clean In0.5Ga0.5As(110) surface, Cl atom (bonded to Hf; one of 2 alike) of intact adsorbed HfCl4, θ = 0.69 nm⁻² | r²SCAN+rVV10 (remark: the alloy is an ordered stand-in) | internuclear distance of the chlorine-hafnium bond 2.37 Å | vertical distance above the highest heavy atom of the adsorbate-free surface 2.5 Å